DFT results

CuCN2 (R-3m), -4.5% uniaxial strain along [0001] / r²SCAN / mean transverse strain: 2.148 %
VCu8 (I4/mmm), +3% uniaxial strain along [001] / GGA-PBEsol (remark: not the ground state) / mean transverse strain: -1.206 %